With HSE06, we obtain for Ge on Si's site next to interstitial O in β-Si3N4 [P63/m] (charge -1, spin 1/2, about C1 symmetry, nucleus: Ge with 4 N at 1.82 to 1.83 Å, part of the defect, 2.71 Å from the atom with the most spin) (remark: this charge is never the stable one; the isotropic part lacks core polarization) a principal ⁷³Ge hyperfine value (smallest in size) of -0.10 MHz, a principal ⁷³Ge hyperfine value (middle in size) of 0.22 MHz and a principal ⁷³Ge hyperfine value (largest in size) of 0.52 MHz.

Calculations on the V_{O} defect in alpha-quartz GeO₂ (charge +1, spin 1/2, about C1 symmetry, nucleus: Ge with 4 O at 1.74 to 1.75 Å, 3.18 Å from the atom with the most spin) with HSE06 (remark: this charge is never the stable one; the isotropic part lacks core polarization) yield a principal ⁷³Ge hyperfine value (smallest in size) of -23.4 MHz, a principal ⁷³Ge hyperfine value (middle in size) of -23.5 MHz and a principal ⁷³Ge hyperfine value (largest in size) of -26.9 MHz.

With HSE06, we obtain for B on Ge's site next to interstitial H in zinc-blende SiGe [F-43m] (an ordered alloy, charge -1, spin 1/2, about C3v symmetry, nucleus: Ge with 4 Si at 2.40 to 2.41 Å, 5.87 Å from the atom with the most spin, mean of 3 alike) (remark: this charge is never the stable one; probably depends on the cell's size; the isotropic part lacks core polarization) a principal ⁷³Ge hyperfine value (smallest in size) of -21.1 MHz, a principal ⁷³Ge hyperfine value (middle in size) of -21.3 MHz and a principal ⁷³Ge hyperfine value (largest in size) of -22.7 MHz.

With HSE06, we obtain for Oᵢ–V_{Ge} in diamond-cubic Ge [Fd3̄m, No. 227] (at the measured lattice, charge -1, spin 1/2, about Cs symmetry, nucleus: Ge with 4 Ge at 2.45 to 2.48 Å, 6.5 Å from the atom with the most spin) (remark: probably depends on the cell's size; sensitive to the k-mesh; the isotropic part lacks core polarization) a principal ⁷³Ge hyperfine value (smallest in size) of -12.5 MHz, a principal ⁷³Ge hyperfine value (middle in size) of -12.9 MHz and a principal ⁷³Ge hyperfine value (largest in size) of -14.6 MHz.

With HSE06, we obtain for N_{O}–Ge_{In} in c-In₂O₃ (charge +1, spin 1/2, on the In site with 6 O at a mean 2.18 Å, about C1 symmetry, nucleus: Ge with 5 O at 1.93 to 1.99 Å and 1 N at 1.96 Å, part of the defect, 1.96 Å from the atom with the most spin) (remark: this charge is never the stable one; the isotropic part lacks core polarization) a principal ⁷³Ge hyperfine value (smallest in size) of 18.8 MHz, a principal ⁷³Ge hyperfine value (middle in size) of 19.2 MHz and a principal ⁷³Ge hyperfine value (largest in size) of 20.1 MHz.

With HSE06, we obtain for the Ge_{N} defect in hexagonal GaN (charge +2, spin 3/2, about C3v symmetry, nucleus: Ge with 4 Ga at 2.39 to 2.41 Å, part of the defect and with the most spin) (remark: the isotropic part lacks core polarization) a principal ⁷³Ge hyperfine value (smallest in size) of 18.1 MHz, a principal ⁷³Ge hyperfine value (middle in size) of 18.6 MHz and a principal ⁷³Ge hyperfine value (largest in size) of 18.6 MHz.

Calculations on Oᵢ–Ge_{Si} in α-quartz SiO₂ [P3₂21, No. 154] (charge -1, spin 1/2, about C1 symmetry, nucleus: Ge with 5 O at 1.76 to 1.91 Å, part of the defect, 1.91 Å from the atom with the most spin) with HSE06 (remark: the isotropic part lacks core polarization) yield a principal ⁷³Ge hyperfine value (smallest in size) of 37.8 MHz, a principal ⁷³Ge hyperfine value (middle in size) of 39.5 MHz and a principal ⁷³Ge hyperfine value (largest in size) of 42.3 MHz.

With HSE06, we obtain for Ge on Ga's site next to a vacancy of Ga in β-Ga2O3 [C2/m] (charge 0, spin 1, on the Ga site with 4 O at a mean 1.84 Å and the Ga site with 4 O at a mean 1.84 Å, about C2h symmetry, nucleus: Ge with 6 O at 1.90 to 1.93 Å, part of the defect, 3.72 Å from the atom with the most spin) (remark: the isotropic part lacks core polarization) a principal ⁷³Ge hyperfine value (smallest in size) of 0.17 MHz, a principal ⁷³Ge hyperfine value (middle in size) of 0.33 MHz and a principal ⁷³Ge hyperfine value (largest in size) of 0.34 MHz.